Calculated properties

Crystal; Symmetry; System; Method; Remark; Result; expt.
NaBiS2; C2/c; -; HSE06 with spin-orbit coupling; -; "Eg,dir − Eg (HSE06+SOC) 0.00 eV; decrease in the HSE06 bandgap on including SOC 0.87 eV"; -
MnFe (111); Pmma; -; r2SCAN; perhaps lowered by a distortion; surface energy per unit area 1.68 J/m2; -
LiCo34BO36; Pm; -; r2SCAN+U; -; "shear modulus of elasticity 36 GPa; elastic modulus 100 GPa"; -
Sr2LaAlO5; C2; -; HSE06; -; "calculated smallest direct band-gap energy Eg,dir 5.43 eV; ρ 5.48 g/cm^3"; -
Lu2Mg2O5; Cmcm; -; r2SCAN; -; net spin moment 0.00 μB per atom; -
NiZrW3O12; R-3; -; HSE06; -; formation enthalpy -2.33 eV per atom; -
WAl3; C2; (001) surface; r2SCAN; -; E_vac − EF 4.14 eV; -
Na2CaGeO4; Pmn21; -; r2SCAN; -; K0 65 GPa; -
TiVGe; P4/nmm; -; r2SCAN; the magnetic order is undecided; net spin moment 0.00 μB per atom; -
LiCaZnSiC6; P3m1; -; r2SCAN; -; "ρ 2.75 g/cm^3; signed distance to the hull of all other phases (positive above) 20 meV per atom; atomisation energy per atom 5.71 eV per atom; electronic density of states at the Fermi level N(EF) 0.18 per eV per atom"; -
MoGeSi; P4/nmm; -; r2SCAN; -; formation enthalpy -0.32 eV per atom; -
Ca2Zr3O8; P-1; -; LAK; -; formation enthalpy -3.60 eV per atom; -
Ta3WNi2 (010); Fmm2; ISPIN = 1; r2SCAN; -; surface energy per unit area 3.04 J/m2; -
Co2O3; C2/m; -; r2SCAN+U; -; K0 145 GPa; -
NaGeB3; Amm2; -; DD-r2SCANH with spin-orbit coupling; -; calculated band gap 1.24 eV; -
SiSe2; I-42d; -; HSE06; -; calculated band gap 3.40 eV; SiSe2 (phase not stated): band gap = 2.4 eV
Pr2O2Te; I4/mmm; -; a learned potential, on slabs that it relaxed and DFT didn't; -; "Wulff-averaged surface energy from slabs optimized by a machine learning interatomic potential without DFT relaxation 0.92 J/m2; surface area share of the dominant form in the equilibrium morphology (slabs relaxed by ML potential, not DFT) 71 %; equilibrium morphology flatness from MLFF-optimised slabs without DFT re-optimisation 1.36; equilibrium morphology elongation (slabs optimised with an ML potential, not with DFT) 1; Wulff shape sphericity (MLIP-relaxed slabs, no DFT relaxation) 0.89"; -
KHf4Ta2B8Bi3; P-3m1; -; a learned potential, on a structure that the potential relaxed and DFT didn't; -; "equilibrium volume V0 from ML force field relaxation only (no DFT relaxation) 15.82 Å³ per atom; MLIP formation energy (MLIP-relaxed structure, no DFT relaxation) -0.681 eV per atom; ML-potential decomposition energy (negative if stable, structure relaxed by the potential and not by DFT) 145 meV per atom"; -
La2Ce4O11; C2/m; -; HSE06; -; calculated band gap 3.28 eV; -
VO(SO4); Cc; (111) surface; r2SCAN+U+rVV10; perhaps lowered by a distortion; surface energy per unit area 0.89 J/m2; -
VO(AsO4); P42/mbc; -; r2SCAN+rVV10; -; "stabilization energy due to electron self-trapping 0.66 eV; electron polaron level below the CBM 1.44 eV; EST (electron localised on a metal or metalloid) 0.66 eV"; -
TlBH4; F-43m; -; HSE06; -; calculated band gap 4.83 eV; -
AgPd7O12; P2/m; -; r2SCAN; -; K0 196 GPa; -
CuTe2; P-3m1; -; r2SCAN+rVV10; -; formation enthalpy -0.01 eV per atom; -
Zr2Ge3 (001); Pmmn; slab: large; RPBE; -; "energy of hydrogen adsorption with the revised Perdew–Burke–Ernzerhof (RPBE) functional 0.08 eV; RPBE adsorption energy of OH 0.34 eV; energy of adsorption of H minus that of OH using the Hammer–Hansen–Nørskov revised PBE (RPBE) functional -0.27 eV"; -
Sc6Nb2C7; Fm-3m; interstitial H; r2SCAN; -; "H binding energy (one added atom) 1.53 eV; relaxation volume of one H interstitial -0.7 Å³; M_tot(host cell + one H atom) − M_tot(host cell) -1.06 μ_B"; -
Tl3NdSe3; P21/m; -; r2SCAN+rVV10; 4f moments left out; net spin moment 0.00 μB per atom; -
AgPbCu15Zn7Sn8S32; P1; -; r2SCANh; -; V/N 20.4 Å³ per atom; -
In32Sn7TeS32; R3; -; HSEsol; -; "calculated smallest direct band-gap energy Eg,dir 0.76 eV; calculated energy gap including spin-orbit interaction 0.68 eV; ρ 4.94 g/cm^3; signed distance to the hull of all other phases (positive above) 24 meV per atom"; -
TiRu2Zn2; I4/mmm; -; r2SCAN; -; V/N 13.9 Å³ per atom; -
Sr6Ru5O18 (001); P21/c; -; r2SCAN; -; r2SCAN molecular adsorption energy of H2 -0.10 eV; -
Li2SiO3; Cmc21; -; HSE06; -; calculated smallest direct band-gap energy Eg,dir 7.50 eV; -